1. ZnW2O6 [Pmn2_1]: r2SCAN+U incompressibility 159 GPa
2. Y3InN4 [P2/c]: r2SCAN meta-GGA magnetic moment per atom 0.00 Bohr magnetons per atom
3. HfTiSbSe6 [P2/m]: r2SCAN+rVV10 mass per unit volume 6.06 g/cm^3, signed distance to the hull of all other phases (positive above) 29 meV atom⁻¹, atomization energy per atom 4.41 eV/atom, DOS(E_F) 0.29 per eV per atom
4. MnFeGa2 [I-4m2]: r2SCAN meta-GGA magnetic moment per atom 1.39 Bohr magnetons per atom
5. YCu5O4 [P2/c]: r2SCAN+rVV10 calculated smallest valence-to-conduction band separation at the same k-point 0.37 eV
6. Sr2LaCoO5 [C2]: PET-OMat, harmonic, on a structure that the potential relaxed and DFT didn't lowest zone-center optical phonon frequency (MLIP, imaginary shown as negative) 61 cm-1, ω_max(Γ) (MLIP, no LO-TO splitting) 579 cm-1, phonon ω_min over cell-doubling q (ML potential, < 0 if imaginary) -41 cm-1, largest imaginary phonon frequency from a machine-learning potential (given as negative, 0 if none) -41 cm-1, MLIP maximum phonon frequency 580 cm-1
7. CoPd17Ge3Si6 [Amm2]: r2SCAN meta-GGA mass per unit volume 9.62 g/cm^3, atomization energy per atom 4.79 eV/atom, DOS(E_F) 0.181 per eV per atom
8. NiBSb2 [I4/mmm]: r2SCAN+rVV10 mass per unit volume 7.01 g/cm^3, signed distance to the hull of all other phases (positive above) 266 meV atom⁻¹, atomization energy per atom 4.09 eV/atom, DOS(E_F) 0.34 per eV per atom
9. YCrMoN4 [Pc]: r2SCAN meta-GGA magnetic moment per atom 0.00 Bohr magnetons per atom
10. Ti5SiSb2 [Cmcm]: r2SCAN meta-GGA (remark: the crystal is unstable) energy released on H2 uptake 1.27 eV per molecule
11. GaSnTaO6 [P4_2nm]: r2SCAN+rVV10 volume per atom 11.2 Å³/atom
12. VCo [Pm-3m]: r2SCAN+rVV10 mass per unit volume 7.63 g/cm^3, signed distance to the hull of all other phases (positive above) -46 meV atom⁻¹, atomization energy per atom 5.12 eV/atom, DOS(E_F) 0.42 per eV per atom